First-principles data

Calculations on orthorhombic CuZnRhO4 (Imma) with r2SCAN yield a square root of the per-axis mean-square displacement (MSD) of Cu at 0 K of 0.036 Å, a square root of the per-axis mean-square displacement (MSD) of Zn at 0 K of 0.041 Å, a square root of the per-axis mean-square displacement (MSD) of Rh at 0 K of 0.029 Å and a square root of the per-axis mean-square displacement (MSD) of O at 0 K of 0.052 Å.

With r²SCAN+U, we obtain for triclinic Mg2Co3O8 (P-1) a square root of the per-axis mean-square displacement (MSD) of Mg at 0 K of 0.051 Å, a square root of the per-axis mean-square displacement (MSD) of Co at 0 K of 0.033 Å and a square root of the per-axis mean-square displacement (MSD) of O at 0 K of 0.051 Å.

With r²SCAN+rVV10, we obtain for tetragonal BeSiSb2 (I-42d) a square root of the per-axis mean-square displacement (MSD) of Be at 0 K of 0.068 Å, a square root of the per-axis mean-square displacement (MSD) of Si at 0 K of 0.049 Å and a square root of the per-axis mean-square displacement (MSD) of Sb at 0 K of 0.037 Å.

Calculations on monoclinic Ga4SiO8 (C2/m) with r2SCAN yield a square root of the per-axis mean-square displacement (MSD) of Ga at 0 K of 0.035 Å, a square root of the per-axis mean-square displacement (MSD) of Si at 0 K of 0.042 Å and a square root of the per-axis mean-square displacement (MSD) of O at 0 K of 0.052 Å.